Calculated properties

Within optB88-vdW, Rh5GaP [P4/mmm, tetragonal] is found to have a formation energy of -0.37 eV/atom.